DFT results

formula; case; functional; remark; E_bind(3 H) referenced to free atoms, positive for binding, at EF = EC of a-InGaZnO₄ [eV]
an Al vacancy with added 3 H near the interface of amorphous Al2O3 on amorphous InGaZnO4; 1.8 Å into the amorphous Al2O3 from interface 1; HISS; "one site in one model; includes a wider rearrangement of the stack; not checked against measurements"; 10.02